| formula | system | method | remark | work function φ [eV] |
|---|---|---|---|---|
| WReSe4 | two-dimensional (2D) nanosheet | MS2 | - | 4.39 |
| NbOSe | two-dimensional (2D) nanosheet | GGA-PBE | doubtful | 5.55 |
| In2Te3 | sheet, +1.5% biaxial strain in its plane | revPBE | - | 5.12 |
| TiSSe | two-dimensional (2D) nanosheet, +3% uniaxial strain in its plane, at right angles to a shortest lattice vector | GGA-PBEsol | - | 5.48 |
| TiSn2S3Se3 | two-dimensional (2D) nanosheet, -0.5% uniaxial strain along a shortest lattice vector | GGA-PBEsol | doubtful | 5.91 |
| Cr3S4 | sheet, on the lattice of Cr3Se4 | DFT-LDA | - | 5.50 |
| WTe2 (tungsten ditelluride) | two-dimensional (2D) nanosheet | WC | - | 4.45 |
| TiSe2 | sheet, -3% biaxial strain in its plane | vdW-DF-cx | - | 5.42 |
| HfSnS2Se2 | sheet | DFT-LDA | - | 6.02 |
| ZrTiSnTe6 | sheet | GGA-PBE | - | 5.01 |
| VSnS4 | two-dimensional (2D) nanosheet | GGA-PBE | - | 6.07 |
| HfZrP2Br2 | two-dimensional (2D) nanosheet | GGA-PBE | - | 5.07 |
| Zr2WSnSe8 | two-dimensional (2D) nanosheet | GGA-PBEsol | - | 5.20 |
| FeS (iron(II) sulfide) | two-dimensional (2D) nanosheet | DFT-LDA | - | 5.05 |
| HfSTe | sheet, -0.5% biaxial strain in its plane | GGA-PBEsol | - | 4.79 |
| WSeTe | two-dimensional (2D) nanosheet | GGA-PBE | - | 4.55 |
| ReSTe | sheet | vdW-DF-cx | doubtful | 3.89 |
| TiSnS4 | sheet | GGA-PBEsol | doubtful | 6.31 |
| VWS2Se2 | two-dimensional (2D) nanosheet, on the lattice of NbWS2Se2 | MS2 | doubtful | 5.49 |
| ZrSeTe | sheet | GGA-PBE | - | 4.88 |
| NbS2 (niobium disulfide) | two-dimensional (2D) nanosheet, +3% biaxial strain in its plane | GGA-PBE | - | 6.31 |
| MoReS2Te2 | two-dimensional (2D) nanosheet, +1.2% uniaxial strain along a shortest lattice vector | GGA-PBE | doubtful | 3.67 |
| InSbTe3 | two-dimensional (2D) nanosheet | GGA-PBE | - | 5.00 |
| ZrCl (zirconium monochloride) | two-dimensional (2D) nanosheet | DFT-LDA | - | 4.06 |